Computed values

| Formula | Symmetry | System | Functional | Remark | Conduction-band effective mass [m_0] |
|---|---|---|---|---|---|
| NaLi3I4 | Pm-3m | - | r2SCAN meta-GGA | - | 0.32 |
| Ga2In2S3Te | No. 8 | - | DFT-LDA | - | 0.12 |
| molybdomenite (PbSeO3) | - | nanosheet, 2L | DFT-LDA | doubtful | 0.66 |
| GaAlInScO6 | No. 146 | - | DFT-LDA | - | 0.34 |